Simulation summary

tetragonal Ir-Rh compound Ir2Rh (I4/mmm, #139) by GGA-PBEsol → mean atomic volume 13.9 Å³ per atom